Computed values

We ran B3LYP-D4/C-PCM with no outer waters on [Zn(CH2N5)2(H2O)4] (solvent: water) (octahedral, singlet, ligand bound by 2 ring N; ligand, in any protonation state: 5-aminotetrazolate) and found that its shortest bond length from Zn to the ligand's ring N is 2.074 Å, its longest bond length from Zn to the ligand's ring N is 2.079 Å, its shortest Zn–O_w bond distance is 2.183 Å and its longest Zn–water bond distance is 2.217 Å.
When self-trapped holes (a peroxide at charge +2) in amorphous InGaZnO4 (cooled at 270 K/ps) (on atoms within a few Å of an O site at the top of the valence band, originally bonded to Ga at 1.82 Å, Zn at 1.86 Å, In at 2.24 Å) is calculated with r²SCAN (remark: a learned potential made the glass; not checked against measurements, and a related check on crystals missed; one site in one model; the holes would rather be in the valence band), the (0/+2) level's depth below the conduction band minimum is 1.73 eV and the (0/+2) level relative to the valence band maximum is -0.25 eV.
When the reaction Si-N + HF → Si-F + H-N of one molecule with one Si-N bond in Si2N2O in the amorphous state (at one 1.75 Å bond picked as typical, with the attacked Si bonded to 2 O and 2 N, and the leaving N to 3 Si at angles of 131° and 132° to the bond) is calculated with PBE0-D3(BJ) on r2SCAN+rVV10 geometries (remark: a learned potential made the glass), the theoretical Γ-point band gap of the cell before the molecule is introduced is 5.91 eV, the theoretical zone-center band gap of the supercell with the intact molecule next to the reaction site is 5.85 eV, the theoretical transition-state band gap at Γ is 5.84 eV and the theoretical E_g (supercell, Γ, product state) is 5.96 eV.
When V_O defect in amorphous In-Ga-Zn oxide, In/Ga/Zn = 4/1/1 is calculated with r²SCAN (remark: a learned potential made the glass; not checked against measurements; the RPA puts such levels lower in energy; leaves out sites that trap nothing; some of its traps are shallow in r2SCAN, and may ionise in a larger cell), the standard deviation of the (+2/0) charge transition level over sites is 0.31 eV, the σ of ε(+2/0) over sites, after any downhill hop at each charge is 0.29 eV and the σ_sites of the +2/0 transition level, both charges at a single site is 0.29 eV.
We ran GGA-PBEsol on the band of the scissor of NH2 bonded to two Si (one mode per cell) at the reacting site after the step N-H* + MoF6 → N-MoF5* + HF on β-Si3N4(0001) with surface densities of 6.0 nm⁻² for NH2 and 6.0 nm⁻² for NH (1.5 nm² cell) (remark: not checked against measurements; the product may have lower forms; rough, from few k-points) and found that its sum of the two in-plane components of the infrared intensity per cell is 110 km/mol.
We ran HSE on a regular indium–oxygen bond near the interface of amorphous SiO2 deposited on amorphous InGaZnO4 (model 2) (0.2 Å into the amorphous SiO2 from interface 2, total charge 0, reaction: In-O + H2O → In-OH + H-O) (remark: one path at one site in one model; the bonds that change differ from those named; not checked against measurements) and found that its E_TS relative to neutral site + H2O(g) is 0.95 eV and its FS energy referenced to the separated reactants, neutral site and gas-phase H2O is 0.45 eV.
We ran transition-state theory on r2SCAN+rVV10 on the reaction O-H* + HfCpCl3 → O-Hf(C5H5)Cl2* + HCl (HfCpCl3 = trichloro(cyclopentadienyl)hafnium) on methylated a-SiO2 representing SiOCH, with surface densities of 2.8 nm⁻² for Si-CH3 and 1.4 nm⁻² for OH (1.45 nm² cell, gas at 10 Pa) (remark: this method missed its lab check on sticking probabilities; one patch of a glass that a learned potential made; the slab may have a lower form) and found that its log₁₀ of the net reaction rate per surface site (s⁻¹) at 150 °C, side reactions ignored is 2.1, its log₁₀ of the net reaction rate per surface site (s⁻¹) at 250 °C, side reactions ignored is 1.4, its log₁₀ of the net reaction rate per surface site (s⁻¹) at 350 °C, side reactions ignored is 0.8 and its log₁₀ of the net reaction rate per surface site (s⁻¹) at 450 °C, side reactions ignored is 0.5.
We ran transition-state theory on rev-vdW-DF2//r2SCAN+rVV10 on the reaction Si3H8(g) → Si3H7* + H* (dissociative adsorption) at the two atoms of one dimer (bare Si and bare Si) on otherwise hydrogen-terminated Si(001)-2×1 surface (2.36 nm² cell) (remark: r2SCAN+rVV10 missed its lab check on barriers) and found that its log_10 k(800 °C) for barrier crossing by the adsorbed reactant (k in s⁻¹) is 11.6 and its log_10 k(1000 °C) for barrier crossing by the adsorbed reactant (k in s⁻¹) is 11.7.
When gaseous Si(CF3)⁻ (triplet, anion of: (trifluoromethyl)silicon) is calculated with r2SCAN-D4//ωB97X-D3(BJ) (remark: the singlet is spin-contaminated, so the true gap is probably about twice this), the ΔE(triplet → singlet) excluding zero-point energy is 0.18 eV.
When the loss of one H atom from adsorbed CH3NHC to the Ru(10-11) surface, leaving CH2NHC* and H* is calculated with rev-vdW-DF2 (remark: this method missed its lab check), the intrinsic activation energy of the surface step, from the adsorbed reactant is 0.79 eV.
When CF3/NiAl(110), clean surface (coverage 1.08 per nm², intact) is calculated with r2SCAN+rVV10 (remark: at best metastable, as a reacted form is lower in r2SCAN+rVV10), the minimum C-Al distance between adsorbate C and surface Al is 2.08 Å and the largest C-F bond length change, adsorbed minus free molecule is 0.050 Å.
We ran RPBE + Boltzmann transport with electron-phonon scattering on SrSn (Cmcm) (axes c < a < b) (remark: the same calculation in r2SCAN missed its lab check on Hall coefficients for a constant mean free path; so anisotropic that a polycrystal's value can lie far from the mean) and found that its ordinary Hall coefficient R_0 at 295 K in a weak field parallel to a (negative for electron-like carriers) is -15.3 ×10⁻¹⁰ m³/C, its ordinary low-field Hall coefficient R_H for B ∥ b at 295 K (negative for electrons) is 15.1 ×10⁻¹⁰ m³/C, its normal Hall coefficient at 295 K in a weak magnetic field parallel to c (negative for n-type conduction) is 2.56 ×10⁻¹⁰ m³/C and its direction-averaged ordinary low-field Hall coefficient R_H at 295 K (negative for electrons) is 0.795 ×10⁻¹⁰ m³/C.
We ran RPBE on H at the Σ13 (510)[001] symmetric tilt grain boundary in fcc Cu (one solute atom per 0.98 nm²) (remark: the same calculation in r2SCAN missed its lab check) and found that its solute binding energy at the most stable site relative to an interstitial site in bulk Cu, negative if bound is -0.23 eV.
We ran HSE06 on r2SCAN geometries on a Zn atom (bonded to 4 O; 3.60 Å from the defect) at an O vacancy (charge 0; the missing O was bonded to 1 In, 1 Ga and 2 Zn; nearest metals Ga at 1.7 Å, Zn at 1.8 Å, Zn at 1.9 Å, In at 2.6 Å and Ga at 3.3 Å) in a-InGaZnO (In:Ga:Zn = 3:1:2) (remark: such values missed their lab check; a learned potential made the glass) and found that its nuclear quadrupole coupling constant C_Q of ⁶⁷Zn is -19.4 MHz.
We ran r2SCAN+rVV10 on a surface O atom (bonded to Hf, and to Mo of the adsorbate; accepting an H bond from O; 0.1 Å above the adsorbate-free surface's top heavy atom) beside the adsorbed product of the step O-MoO2Cl* + H2O → O-MoO2(OH)* + HCl (earlier: MoO2Cl2 binds at O-H and loses Cl as HCl) on hydroxylated monoclinic HfO2(-111) surface (2.3 terminal OH/nm², 2.3 bridging OH/nm²) (coverage 0.76 per nm²) (remark: the product may have lower forms) and found that its O–Hf bond length is 2.20 Å, its interatomic distance of the O-Mo bond (substrate to adsorbate) is 1.79 Å and its H···A distance as acceptor A in O–H···A is 2.08 Å.
We ran scalar-relativistic r2SCAN on an isolated system of one neutral sulfur atom and one neutral rubidium atom (lowest electronic state found, relative to the separate atoms) (remark: not checked against measurements) and found that its potential energy of interaction with the atoms 1.1 Å apart is 80.96 eV, its potential energy of interaction with the atoms 1.2 Å apart is 53.15 eV, its potential energy of interaction with the atoms 1.3 Å apart is 35.02 eV, its potential energy of interaction with the atoms 1.4 Å apart is 23.32 eV, its potential energy of interaction with the atoms 1.5 Å apart is 15.81 eV and its potential energy of interaction with the atoms 1.6 Å apart is 10.49 eV.